First-principles data

[DFT-r2SCAN] monoclinic Y2V4Al3N3 (C2/c): mean Bader atomic volume of yttrium = 14.1 Å³, mean Bader atomic volume of vanadium = 11.1 Å³, mean Bader atomic volume of aluminum = 20.1 Å³, mean Bader atomic volume of nitrogen = 11.3 Å³